Simulation summary

According to RPBE-D3//r²SCAN+rVV10, SiH₂Cl₂ on non-hydrogen-terminated diamond(100)(2×1) with symmetric dimer rows (coverage 0.99 per nm², reacted: split into SiHCl2 (on C) and H (on C), 1 Si-H bond opened) (remark: the same calculation in r2SCAN+rVV10 missed its lab check; other products may be lower) has a reactive adsorption energy from the gas (negative if exothermic) of -3.77 eV.

At the r²SCAN with a full core hole level, an O atom (of a hydroxyl; neighbours Zn at 2.01 Å (which has 4 O), Zn at 2.08 Å (5 O), In at 2.25 Å (5 O); H at 0.991 Å; 0.99 Å from the defect) at interstitial H (charge +1; as a hydroxyl; nearest metals Zn at 2.4 Å, In at 2.8 Å, Zn at 2.8 Å, Zn at 2.8 Å and In at 2.9 Å) in amorphous indium-zinc oxide (1:5 In:Zn) (1 eV broadening, energy scale calibrated to ZnO's measured peak) (remark: not checked against measurements; a learned potential made the glass; includes a lasting rearrangement of the glass) shows an O K-edge absorption cross section at the 1st of 3 peaks of 0.99 Mb, an O K-edge XAS intensity at the top of peak 2 of 3 (as a cross section) of 1.28 Mb and a σ_abs at the 3rd of 3 O K-edge peaks of 0.39 Mb.

According to r²SCAN-D4//ωB97X-D3(BJ), the reactant complex of the gas-phase protolysis Ta(CH3O)2F3 + CH3OH → Ta(CH3O)3F2 + HF (singlet) (remark: not checked against measurements) has an enthalpy minus the summed enthalpies of the isolated reactants, all at 298 K of -89.0 kJ mol⁻¹.

At the r²SCAN on r²SCAN+rVV10 geometries level, one Ar atom in vitreous CaMgSi₂O₆ (at one cell's bottleneck, in a ring of 2 Mg, 4 Si and 6 O atoms, centred 1.27 Å from the nearest atom of the undisturbed glass, closest contact Ar to O 2.69 Å) (remark: not checked against measurements; a learned potential made the glass; bonds of the glass change; the top is approximate, as no saddle converged) shows a bottleneck energy of the easiest permeation path through the glass, relative to the permeant in vacuum of 2.46 eV and an activation energy for diffusion, from the most stable site to the top of the easiest path through the glass of 1.91 eV.

According to DFT (r2SCAN), layered hexagonal (held flat) ZnO with Li on 16.7% of the cation sites and Al on 16.7% of the cation sites (stress-free, one quasi-random Zn32Li8Al8O48 cell) (remark: not checked against measurements) has a unit-cell parameter a of 3.403 Å and a lattice parameter c of 4.289 Å.

According to DFT (r2SCAN), Ag [Fm-3m] (in shear on (001) along [110], other stresses relaxed) (remark: past the first instability in r2SCAN) has a normal strain ε_n across the shear plane at γ = 14% of 4.7 %, a normal strain ε_n across the shear plane at γ = 17.5% of 6.3 %, a normal strain ε_n across the shear plane at γ = 21% of 8.0 % and a normal strain ε_n across the shear plane at γ = 24.5% of 9.5 %.

At the LAK on r²SCAN geometries level, a Zn atom (bonded to 5 O; 3.96 Å from the defect) at an O vacancy holding one H (charge -1; as H on metal; the missing O was bonded to 1 In and 2 Ga; nearest metals Ga at 1.7 Å, Ga at 1.8 Å, In at 2.4 Å, Zn at 2.8 Å and Zn at 3.2 Å) in amorphous-phase InGaZnO₄ (remark: such values missed their lab check; a learned potential made the glass; metals trap two of the electrons, and in HSE06 such forms are almost never as stable as charge +1) shows a ⁶⁷Zn NMR quadrupolar coupling parameter C_Q of -20.1 MHz.

At the r²SCAN+rVV10 level, tetragonal (P42/nmc) ZrO2 with Y on 6.25% of the cation sites and Mo on 3.12% of the cation sites (stress-free, one quasi-random Zr29Y2MoO64 cell) (remark: this method missed its lab check) shows an average clamped static dielectric constant of 38.1, a smallest principal component of the clamped static dielectric tensor of 21.9, a median principal value of the static relative permittivity tensor, constant strain of 43.8 and a maximum principal static dielectric constant, strain-clamped of 48.7.

According to PBEsol on HSE06 geometries, Ga at the Al position adjacent to Ge at the Al position in wurtzite aluminium nitride [P6₃mc] (charge 0, spin 1/2, about Cs symmetry, nucleus: Al with 4 N at 1.89 to 1.91 Å, 2.93 Å from the atom with the most spin, mean of 2 alike) (remark: this charge is never the stable one; the isotropic part lacks core polarization) has an a_iso(²⁷Al) of -6.18 MHz and a ²⁷Al anisotropic hyperfine constant b (A∥ = a + 2b) of 1.28 MHz.

According to HSE06 on r²SCAN geometries, an In atom (neighbours O at 2.09, 2.10, 2.11, 2.20 and 2.26 Å; nearest metal In at 3.24 Å; 5.76 Å from the defect) at an O vacancy holding one H (charge 0; as H on metal; the missing O was bonded to 2 Ga and 1 Zn; nearest metals Ga at 1.7 Å, Ga at 1.9 Å, Zn at 2.6 Å, Ga at 3.0 Å and Ga at 3.2 Å) in amorphous oxide with a metal composition of In:Ga:Zn = 1:2:1 (remark: a learned potential made the glass; it may ionize in a larger cell; this form is never the stable one in HSE06) has a spin-up minus spin-down s-electron count in the atomic PAW sphere of 0.006 electrons, a p-projected spin density integrated over the atomic PAW sphere of 0.002 electrons and a d-projected spin population within the atomic PAW sphere of 0.001 electrons.

According to DFT (r2SCAN), an In atom (bonded to 5 O; 3.13 Å from the defect) at interstitial H (charge +1; as a hydroxyl; nearest metals Zn at 2.3 Å, Zn at 2.5 Å, In at 2.6 Å, In at 2.8 Å and In at 2.8 Å) in amorphous In-Ga-Zn oxide (In:Ga:Zn = 3:1:1) (remark: such values missed their lab check, which had only other elements; a learned potential made the glass; includes a lasting rearrangement of the glass) has a C_Q(¹¹⁵In) of 282 MHz and an electric field gradient asymmetry parameter of 0.84.

At the PBEsol ΔSCF on r²SCAN+rVV10 geometries level, an O atom (in HO4Ru; bonded to Ru, and to 2 Si of the surface) of reacted RuO4 (split into HO3Ru (with H from the slab, on Si) and O (on Si)) on Si(110):H with a single H on every topmost Si atom (coverage 0.80 per nm²) (remark: its lab check passed, but had no case like this; other products may be lower) shows an O 1s core-level binding energy (CLBE, from the surface's pre-adsorption vacuum level, aligned to one measured peak) of 535.94 eV.